## Hf5 N10 Y4 (C2/m)
DFT (r2SCAN) results
ρ: 8.95 g/cc
energy above the lowest-energy combination of other phases: 69 meV atom⁻¹
E_coh: 6.97 eV/atom
Fermi-level density of states: 0.15 per eV per atom